Simulation summary

## SrCrN₃ (Cmcm)
r²SCAN results
energy of formation: -0.7 eV/atom

## Ra2LaPaO6 (C2/m)
r²SCAN results
energy of formation: -3.5 eV/atom

## TiTaMoO₆ (P-31c)
r2SCAN+U results
energy of formation: -2.9 eV/atom

## C₁₀H₈FNO₄ (P-1)
r2SCAN+rVV10 results
energy of formation: -0.3 eV/atom

## LiP₄N₇ (Pmn2₁)
r²SCAN results
energy of formation: -0.6 eV/atom

## La₄RhGe₃ (Pmm2)
r²SCAN results
energy of formation: -0.9 eV/atom

## NaGeS₂ (P2/m)
r²SCAN results
energy of formation: -0.8 eV/atom

## MgMnSn (Pnma)
r²SCAN results
energy of formation: -0.1 eV/atom